Calculated properties

RPBE predicts that InB5As6 (space group Amm2) (at 1.5 GPa) has a calculated VBM–CBM gap of 0.0 eV.
DFT-PBE gives OsFeSb3As (space group Pm) (-3% [010] uniaxial strain) a calculated VBM–CBM gap of 0.0 eV.